Computed values

Calculations on the reaction Mo(CO)6 → Mo(CO)5* + CO at a full inhibitor layer of acetic acid (bound by AcOH + NH2* → C2H3O2* + NH3; 4.3 per nm²) on amorphous Si3N4 with 4.3 NH2 and 4.3 NH per nm² (1.16 nm² cell) with r2SCAN+rVV10 (remark: one patch of a glass that a learned potential made; the slab has a lower form) yield a reacting Mo–N bond distance at the saddle point of 3.25 Å and a reacting Mo–C bond distance at the saddle point of 3.18 Å.